DFT results

| Crystal | Space group | System | Method | Remark | Substitution energy [eV] |
|---|---|---|---|---|---|
| ordered WSe0.5Te1.5 | - | Cl-for-Te substitution (site 1 of 3) in a sheet, 1 of 18 replaced | DFT-PBEsol | doubtful | 0.29 |
| tetragonal RuSn2 | I4/mcm, #140 | W-for-Sn substitution, 1 of 16 replaced | DFT-HSE06 | - | 1.89 |
| triclinic Ag2STe2 | P-1, #2 | Bi-for-Te substitution (next to 3 Ag and 1 Te), 1 of 12 replaced | DFT-PBEsol | - | 0.24 |
| orthorhombic Mg2NiO4 | Imma, #74 | Pt-for-Ni substitution, 1 of 4 replaced | r²SCAN-L | doubtful: it includes the strain energy of another functional's geometry | 0.50 |